DFT results

CaMg15Si8 in R3m; r²SCAN; modulus of elasticity in shear 42 GPa; Young's modulus of elasticity 99 GPa
CaC₂ in P1̄; DD-r2SCANH; computed band gap 1.39 eV
(210) HfOS surface in P2₁3; r²SCAN; surface energy σ 1.14 J m⁻²
AlMo2(BO3)3 in P321; r2SCAN+DMFT at 600 K; spectral weight on magnetic ions normalised to the total at the poorer edge of the DMFT energy gap, assigned 0 if there is no gap or a broad band sets it 82 %
HfTiSe3 in Pbcn; r2SCAN+rVV10; heat of formation -1.44 eV atom⁻¹
AgFeO(SeO₃) in P1; r2SCAN+U+rVV10; ρ_calc 5.66 g/cc; signed distance to the hull of all other phases (positive above) 84 meV atom⁻¹
ZnGaSi₂P₄ in C2; r2SCAN+rVV10; average volume per atom 19.3 Å^3/atom
RbTlO₂ in Fdd2; r²SCAN; heat of formation -1.10 eV atom⁻¹